DFT results

Cu2HgGeS2Se2 (C2); r2SCAN meta-GGA; unit-cell edge length a 12.11 angstrom; cell parameter along the b axis 5.641 angstrom; cell parameter along the c axis 5.656 angstrom
YScIn2N4 (P21/m), (010) surface, 8.3 Å film; DFT-LDA; ionization potential (IP) 4.29 eV
Cu4C4N4SeS3 (R3m); DFT (PBEsol); average volume per atom 17.2 Å³ per atom
Nb3Ni5Sb5 (C2); SevenNet-l3i5 (machine-learned potential); formation energy per atom -0.23 eV per atom